trigonal Mg<sub>6</sub>Rh<sub>2</sub>Au (space group P-3m1, trigonal) by r2SCAN meta-GGA => density of states at the Fermi level with spin-orbit coupling 0.45 per eV per atom
KCa2AtO6 (space group R3) by r2SCAN meta-GGA => cell volume per atom 16 Å³/atom
tetragonal Ti<sub>5</sub>VIr<sub>2</sub> (space group P-4m2, tetragonal) by r2SCAN meta-GGA => largest sphere-integrated spin magnetic moment 0.73 μB, stabilization energy of the best altermagnetic state over the best competing magnetic state -18 meV per magnetic atom
tetragonal RhPdPtCu (space group P4mm, tetragonal) by r2SCAN meta-GGA => average partial charge on rhodium by Bader partitioning 0.17 e, average partial charge on palladium by Bader partitioning -0.16 e, average partial charge on platinum by Bader partitioning -0.31 e, average partial charge on copper by Bader partitioning 0.31 e
NiAl2O4 (space group Cm) by r2SCAN+U => distance to the convex hull 25 meV/atom, calculated density 4.50 g/cc; vs lab value: NiAl2O4 (spinel, Fd-3m): density 4.51 g/cm³ (X-ray density)
triclinic C<sub>6</sub>H<sub>13</sub>InO<sub>3</sub> (space group P1, triclinic) by r2SCAN+rVV10 => distance to the convex hull 198 meV/atom, atomization energy per atom 4.19 eV per atom, calculated density 1.88 g/cc
trigonal NaScVCl<sub>6</sub> (space group P-31c, trigonal) by r2SCAN+U => calculated electronic band gap 2.2 eV
orthorhombic Ca<sub>3</sub>Bi<sub>2</sub>O (space group Cmcm, orthorhombic) by r2SCAN+rVV10 => N(E<sub>F</sub>) 0.13 per eV per atom